Simulation summary

α-cristobalite SiO2(101) with 4.9 single silanols per nm², C atom (in a molecule with no bond to the surface; bonded to H, 2 C and Ir; C-C 1.43 to 1.52 Å, C-Ir 2.12 Å; one of 4 alike) of intact adsorbed (1,5-cyclooctadiene)(ethylcyclopentadienyl)iridium, coverage 0.61 per nm² | HSE06 ΔSCF on r2SCAN+rVV10 geometries (remark: its lab check passed, but had no case like this) | C 1s core-level binding energy (CLBE, from the surface's pre-adsorption vacuum level, aligned to one measured peak) 289.53 eV
monoclinic HfO<sub>2</sub> (P2<sub>1</sub>/c), Ta at the Hf position neighboring Zr at the Hf position, charge +1, atom: Zr with 7 O at 2.03 to 2.33 Å, part of the defect | HSE06 ΔSCF on r2SCAN geometries (remark: such values missed their lab check, which had only other elements) | Zr 3d core-level shift with respect to Zr_Hf in the 0 charge state 0.18 eV